At the r2SCAN+U+rVV10 fit to orders, mean field level, Cr<sub>2</sub>TaO<sub>6</sub> (space group No. 4) shows a MFA Curie temperature from a fit to different magnetic orderings of 729 K.
At the r2SCAN+rVV10 level, LiMn<sub>4</sub>Sb<sub>3</sub> (space group No. 119) shows a mean atomic volume of 25 Å³ per atom.
At the DFT (PBE) level, KCuZnP<sub>4</sub> (space group No. 43) shows a magnetic moment per atom of 0.0 μB/atom.
According to r2SCAN+U, Ba2FeCrO8 (space group I-4) has a ΔH<sub>f</sub> of -2.1 eV/atom.
At the DFT (r2SCAN) level, BaCdPb (space group No. 186) shows a magnetic moment per atom of 0.0 μB/atom.
At the hybrid DFT (HSE06) level, barium lithium hydride (space group No. 221) shows a theoretical minimum vertical gap between the valence and conduction bands of 3.65 eV.
At the DFT (r2SCAN) level, TlZrS2 (space group P63/mmc) shows a mean atomic volume of 24 Å³ per atom.
According to DFT (r2SCAN), La<sub>2</sub>Pt<sub>3</sub>Ge<sub>5</sub> (space group No. 72) has a magnetic moment per atom of 0.0 μB/atom.
According to r2SCAN+D4 with independent particles and HSE06's gap, LiScSe<sub>2</sub> (space group No. 12) (gap: HSE06, wavelength: 589, thickness: 500) has a high-frequency dielectric constant ε<sub>∞</sub> in the independent-particle approximation of 7.39.
According to hybrid DFT (HSE06), lithium cobalt arsenate (space group No. 14) has a magnetic moment per atom of 0.0 μB/atom.
At the r2SCAN+rVV10 level, CuCrBr<sub>5</sub> (space group No. 12) shows a max. atomic moment of 2.82 μ_B, a saturation magnetisation μ_0M_s of 0.00 T and an energy by which FM order is favored over the best competing order of -26 meV per magnetic atom.
At the DFT (r2SCAN) level, KBaFe<sub>2</sub>O<sub>3</sub>N (space group No. 2) shows a mean atomic volume of 16 Å³ per atom.